Calculated properties

With WC, we obtain for Ni10SiGe [P-1] a density of states within about 0.4 eV of the Fermi level of 1.363 states/eV per atom and a largest spin moment on one atom of 0.002 μB.
With r2SCAN, we obtain for Mn3CoB2 [Fmm2] a density of states within about 0.4 eV of the Fermi level of 0.620 states/eV per atom, a spin polarisation near the Fermi level of 1.44 %, a highest zone-centre vibration of the computed cell of 586.0 cm⁻¹ and a largest spin moment on one atom of 2.691 μB.
With HSE06, we obtain for SnGe [P-6m2] a density of states within about 0.4 eV of the Fermi level of 0.029 states/eV per atom.
Calculations on Si3C [P3m1] with WC yield a density of states within about 0.4 eV of the Fermi level of 0.187 states/eV per atom.
With HSE12s, we obtain for Fe6Co4NiPd [C2/m] (remark: doubtful: the cell isn't fully relaxed) a density of states within about 0.4 eV of the Fermi level of 0.213 states/eV per atom, a spin polarisation near the Fermi level of 3.09 % and a largest spin moment on one atom of 3.646 μB.
With LDA, we obtain for Al2B4As3P3 [Cm] a density of states within about 0.4 eV of the Fermi level of 0.073 states/eV per atom.
With PBEsol, we obtain for Hf2ZrPt3Zn3 [Amm2] a density of states within about 0.4 eV of the Fermi level of 0.597 states/eV per atom, a highest zone-centre vibration of the computed cell of 213.0 cm⁻¹ and an energy of mixing from ZrPtZn and HfPtZn in the P-62m structure of -0.184 meV/atom.
Calculations on Ir4In4AlB [C2/m] with LDA yield a density of states within about 0.4 eV of the Fermi level of 0.350 states/eV per atom.
Calculations on TaNbPt2S6Se2 [Cm] (biaxial ε_∥ = -4.5%, (001) plane) with GFN1-xTB (tight binding) yield a density of states within about 0.4 eV of the Fermi level of 0.504 states/eV per atom, an energy relative to the unstrained cell of 22.66 meV/atom and a mean in-plane stress, positive in tension of -5.054 GPa.
Calculations on Ca2ZnNiRu [Cm] with PBEsol yield a density of states within about 0.4 eV of the Fermi level of 0.692 states/eV per atom, a spin polarisation near the Fermi level of -8.02 %, a highest zone-centre vibration of the computed cell of 236.6 cm⁻¹, a largest spin moment on one atom of 0.283 μB and an energy of mixing from Ca2ZnNi2 and Ca2ZnRu2 in the Immm structure of 45 meV/atom.
With r2SCAN, we obtain for CaMo2O5 [P2_1/m] (biaxial ε_∥ = +3%, (100) plane) a density of states within about 0.4 eV of the Fermi level of 0.441 states/eV per atom, an energy relative to the unstrained cell of 16.84 meV/atom and a mean in-plane stress, positive in tension of 6.357 GPa.
Calculations on WTiMo2Te8 [Pmm2] (at 0.5 GPa) with rVV10 yield a density of states within about 0.4 eV of the Fermi level of 0.489 states/eV per atom.